Computed values

Formula  Symmetry  Case  Theory  Average DOS within approximately ±0.2 eV of the Fermi level [states/eV per atom]
Ca2InGaP2  P4mm  at 3 GPa  r2SCAN+SOC  0.235